Q: What does HSE give for Rh on As's site in As2Se3 [C2/m] (on the 4i site with 6 Se neighbours at a mean 2.68 Å) (remark: this charge state isn't settled)?
A: The distance from the Rh atom to its nearest neighbour, Se (charge 0) is 2.46 Å, the displacement of the Rh atom from the lattice site (charge 0) is 0.19 Å, the distance from the Rh atom to its nearest neighbour, Se (charge -2) is 2.47 Å and the displacement of the Rh atom from the lattice site (charge -2) is 0.25 Å.